Computed values

Q: What does r2SCAN+rVV10 with HSE06 band edges give for YOF(0001)/PbS(111) (remark: this method missed its lab check)?
A: The barrier height for electrons going from the substrate to the film is 2.54 eV.

Q: What does r2SCAN+rVV10 with HSE06 band edges give for PbBr₂(001)/KLaTe₂(0001) (remark: this method missed its lab check)?
A: The barrier height for electrons going from the substrate to the film is -1.54 eV.

Q: What does r2SCAN+rVV10 with HSE06 band edges give for Gd₃GaO₆(110)/Bi₂Se₃O₁₀(100) (remark: 4f levels left out; this method missed its lab check)?
A: The barrier height for electrons going from the substrate to the film is 2.75 eV.

Q: What does r2SCAN+rVV10 with HSE06 band edges give for P63mc PbI2(0001) [4H polytype] on P42/mnm MnO2(101) (remark: this method missed its lab check)?
A: The barrier height for electrons going from the substrate to the film is 1.46 eV.

Q: What does r2SCAN+rVV10 with HSE06 band edges give for WS₂(0001)/PbS(111) (remark: this method missed its lab check)?
A: The barrier height for electrons going from the substrate to the film is 0.00 eV.

Task: estimate the r2SCAN+rVV10 with HSE06 band edges result for RbI(110)/Bi₄Si₃O₁₂(110) (remark: this method missed its lab check).
Answer: barrier height for electrons going from the substrate to the film 0.47 eV

Task: estimate the r2SCAN+rVV10 with HSE06 band edges result for PbSe(111)/Rb₂Se₃(110) (remark: this method missed its lab check).
Answer: barrier height for electrons going from the substrate to the film -0.61 eV

Q: What does r2SCAN+rVV10 with HSE06 band edges give for Fm-3m PbSe(100) on P63/mmc Zr2N2S(0001) (remark: this method missed its lab check)?
A: The barrier height for electrons going from the substrate to the film is -0.48 eV.

Q: What does r2SCAN+rVV10 with HSE06 band edges give for Hf₂N₂S(0001)/PbS(100) (remark: this method missed its lab check)?
A: The barrier height for electrons going from the substrate to the film is 0.81 eV.

Q: What does r2SCAN+rVV10 with HSE06 band edges give for Fm-3m PbTe(111) on P63/mmc MoTe2(0001) (remark: this method missed its lab check)?
A: The barrier height for electrons going from the substrate to the film is -0.23 eV.

Q: What does r2SCAN+rVV10 with HSE06 band edges give for PbSe(100)/Sc₂O₂S(0001) (remark: this method missed its lab check)?
A: The barrier height for electrons going from the substrate to the film is -1.63 eV.

Task: estimate the r2SCAN+rVV10 with HSE06 band edges result for Bi₂O₃(010)/LuNbO₄(010) (remark: this method missed its lab check).
Answer: barrier height for electrons going from the substrate to the film 0.07 eV